Calculated properties

Q: What does r2SCAN+rVV10 give for a neutral Se antisite on the Mo site (SeMo) (site 1 of 3) in Mo3S4Se4W [Pmm2] (24-atom cell, from the pure elements)?
A: The energy of formation is 6.16 eV.

Q: What does DFT-PBEsol give for GeLaNi(100) [P4/nmm] (10.5 Å film)?
A: The vacuum work function is 2.88 eV.